| compound | symmetry | theory | ΔE relative to P6222 [meV/atom] |
|---|---|---|---|
| SiO2 | I41/amd | MACE-MPA-0+D3(BJ) (machine-learned potential) | 171.2 |
| germania | No. 141 | PBE+D3(BJ) | -65.69 |